Simulation summary

HISS predicts that Ir on Si's site in 3C-SiC in F-43m (net spin 0 μB at charge +1 and 1 μB at charge 0) (remark: such values missed their lab check) has an emission linewidth at 0 K for hole capture by the 0 charge state of 0.38 eV.
ωB97M-V/SMD//B3LYP-D4 gives the aqueous-phase Si-H oxidation of SiF$_3$-H by H$_2$O$_2$ with HCl (3 more explicit waters, c(etchant) = 1 mol/L, etchant preassembled, oxidation in multiple steps) (remark: this method missed its lab check) a ΔE$_{el}$(separated reactants → reactant complex) of -19.7 kJ/mol, a ΔE$_{el}$(separated reactants → TS1, Si–O formation + H transfer) of -5.8 kJ/mol, an electronic energy change on forming the intermediate adduct from the isolated reactants of -16.5 kJ/mol, an electronic energy of the second transition state relative to the separated reactants (Si-O forms, H-O forms, Si-H breaks, O-O breaks and H transfer) of 46.7 kJ/mol and a relative electronic energy of the product complex (separated reactants set to zero) of -494.0 kJ/mol.
r2SCAN ΔSCF on r2SCAN+rVV10 geometries predicts that an O atom (in C5HF6O2; bonded to C, and to In of the surface; accepting an H bond from O; one of 2 alike) of reacted hexafluoroacetylacetone (enol) (split into C5HF6O2 (on In) and H (on O)) on surface-hydroxylated bixbyite-structured In$_2$O$_3$(111) bearing 3.4 bridge-bonded OH per nm² (coverage 0.56 × 10¹⁴ cm⁻²) (remark: its lab check passed, but had no case like this; other products may be lower) has an O 1s core-level binding energy (CLBE, from the surface's pre-adsorption vacuum level, aligned to one measured peak) of 536.41 eV, an E$_B$(O 1s) − E$_B$(substrate O 1s) of 2.54 eV, an initial-state O 1s chemical shift referenced to the substrate signal of 1.56 eV and a core-hole screening contribution to the O 1s BE shift relative to the substrate signal of 0.98 eV.
RPBE on rescaled r2SCAN geometries predicts that an additional B atom in a-W$_2$N (in one cell, at the most stable site, with nearby atoms W 2.14, W 2.19, W 2.20, W 2.29, W 2.29, W 2.37, W 2.49 Å away, without zero-point energy) (remark: not checked against measurements; the glass itself settled at a site, which makes this unsure; a most stable site has a host atom moved to another place, and a lower one may have been missed; a learned potential made the glass) has a solution energy at the most stable site per atom, relative to α-rhombohedral B of -1.31 eV.
HSE06 gives a defect pair of a substitutional Fe impurity at the Ga site and a substitutional Sn impurity at the Ga site in GaN (gallium mononitride) (minimum-energy configuration at every charge state) (remark: not checked against measurements) a P$_{min}$ (q = 0), lowest principal value of the elastic dipole tensor P$_{ij}$ (P > 0 for expansion) of 9.4 eV, a middle principal value of the elastic dipole tensor P$_{ij}$ at q = 0 (positive = expands the crystal) of 11.6 eV and a maximum eigenvalue of the elastic dipole tensor P$_{ij}$ for q = 0 (positive = expansive) of 12.5 eV.
harmonic transition-state theory on optB88-vdW//rev-vdW-DF2 gives the reaction Al(C2H5)2(acac)* → Al(C2H5)2* + acac* on Al/Cu-terminated θ-CuAl2(101) (acac: acetylacetonate) (remark: the same calculation in rev-vdW-DF2 missed its lab check on barriers; the barrier may be far too high, as the path may not begin at the reactant's lowest pose; DFT didn't follow the whole path) a log10(k$_f$/s⁻¹) at 200 °C of 6.1, a log10(k$_f$/s⁻¹) at 300 °C of 7.5, a log10(k$_f$/s⁻¹) at 400 °C of 8.5, a log10 of the reverse rate coefficient in s⁻¹ per surface site at 300 °C, for unit coverages of the reacting species of 7.8 and a common logarithm of the reaction probability per molecule striking the surface from the gas at 300 °C of -1.0.
HSE06 gives Pb on Ti's site in rhombohedral BaTiO3 in R3m (remark: spin-orbit coupling matters here, and is left out; the host's gap is unsure) a transition level ε(0/2-) measured from the VBM of 2.86 eV and a transition level ε(0/2-) measured down from the CBM of 1.30 eV.
LAK on r2SCAN geometries predicts that a Ga atom (bonded to 5 O; 3.98 Å from the defect) at an O vacancy (charge 0; the missing O was bonded to 3 In and 1 Ga; nearest metals In at 2.0 Å, In at 2.1 Å, In at 2.1 Å, Ga at 2.3 Å and Ga at 4.0 Å) in amorphous indium gallium oxide with an atomic In:Ga ratio of 2:1 (remark: such values missed their lab check; a learned potential made the glass; it may ionize in a larger cell) has a gallium-71 quadrupolar coupling C_Q of 15.5 MHz.
PBEsol ΔSCF on r2SCAN+rVV10 geometries gives a Zr atom (in C3H9NOZr; bonded to N and O, and to 3 O of the surface) of the adsorbed product of the step (O)2Zr(NEtMe)2* + H2O → (O)2Zr(NEtMe)(OH)* + HNEtMe (earlier: Zr(NEtMe)4 binds at O-H and loses NEtMe as HNEtMe, then the grafted group loses NEtMe as HNEtMe to another O-H) on OH-terminated m-ZrO$_2$($\bar{1}$11) (4.5 bridging OH nm⁻²) (coverage 0.75 × 10¹⁴ cm⁻²) (remark: not checked against measurements; the product may have lower forms; less sure for a transition metal in a compound) a core-level Zr 3d5/2 binding-energy shift (relative to Zr bonded to 4 N in gaseous Zr(NEtMe)4) of 0.26 eV.
r²SCAN gives a Ga atom (with a share of the trapped electrons; neighbours O at 1.89, 1.91 and 1.92 Å; nearest metal Ga at 2.44 Å; 4.76 Å from the defect) at interstitial H (charge -1; as a hydroxyl; nearest metals Ga at 2.2 Å, In at 2.6 Å, Ga at 2.8 Å, Ga at 2.8 Å and Ga at 3.1 Å) in amorphous indium gallium oxide with an atomic In:Ga ratio of 1:5 (remark: such values missed their lab check; a learned potential made the glass; metals trap two of the electrons, and in HSE06 such forms are almost never as stable as charge +1; includes a lasting rearrangement of the glass) a gallium-71 quadrupolar coupling C_Q of -29.2 MHz and a quadrupole asymmetry parameter η of 0.16.
r²SCAN gives a defect pair of a substitutional Nb impurity at the Hf site and a substitutional Sc impurity at the Hf site in baddeleyite-type hafnium dioxide (minimum-energy configuration at every charge state) (remark: not checked against measurements) a P$_{min}$ (q = 0), lowest principal value of the elastic dipole tensor P$_{ij}$ (P > 0 for expansion) of -6.1 eV, a middle principal value of the elastic dipole tensor P$_{ij}$ at q = 0 (positive = expands the crystal) of -3.8 eV and a maximum eigenvalue of the elastic dipole tensor P$_{ij}$ for q = 0 (positive = expansive) of -2.9 eV.
PBEsol ΔSCF on r2SCAN+rVV10 geometries gives an O atom (bonded to H and O) of intact adsorbed H2O2 on bare InP(110) (coverage 0.68 per nm²) (remark: not checked against measurements; at best metastable, as a reacted form is lower; less sure, as electrons probably drifted into a level that the hole pulls down) an O 1s XPS chemical shift vs. O bonded to both H and O in the free H$_2$O$_2$ molecule of -3.32 eV.
r²SCAN gives a defect pair of a substitutional La impurity at the Zr site and a substitutional P impurity at the Si site in zircon (ZrSiO$_4$) (charge -2, atom: O with 1 P at 1.57 Å, 1 Zr at 2.25 Å and 1 La at 2.35 Å, 1.5 Å from the defect) a ground-state Bader charge of O of -1.47 e and a defect-induced change in the Bader charge on oxygen of 0.01 e.
r2SCAN+rVV10 predicts that one In adatom at the triangular-microfaceted B step of the Ir(111) surface (remark: the program warned about an electronic state) has an energy change on moving from the terrace to the foot of the step of -0.867 eV.
r2SCAN+rVV10 gives Zr(NMe2)4 adsorbed on clean Pd(111) (molecular adsorption, coverage 0.95 nm⁻²) a shortest bond from adsorbate Zr to surface Pd of 2.76 angstrom, a shortest bond from adsorbate N to surface Pd of 2.08 angstrom, a largest Δd(Zr-N) on adsorption of 0.302 angstrom and a largest Δd(C-N) on adsorption of 0.020 angstrom.
HSE06 predicts that Be on Y's site next to a vacancy of Y in cubic Y2O3 in Ia-3 (in the lowest form on its migration path) (remark: the pair may not be bound; a rival form or path lies close; not checked against measurements) has a lowest eigenvalue of the elastic dipole tensor in charge state -4, with the Fermi level at the VBM (positive for lattice expansion) of -0.4 eV, a middle principal elastic dipole moment at charge -4, Fermi level at VBM (sign convention: positive expands the crystal) of 5.3 eV and a largest principal value of the elastic dipole tensor in charge state -4 with the Fermi level at the VBM (positive for lattice expansion) of 23.7 eV.